formula & space group & system & theory & remark & substitution energy [eV] \\
\hline
Pt$_3$AgCu$_2$Al$_2$ & No. 47 & Cd substitutional on Cu (CdCu), 1 out of 8 & r2SCAN+SOC & doubtful: it includes the strain energy of another functional's geometry & 0.61 \\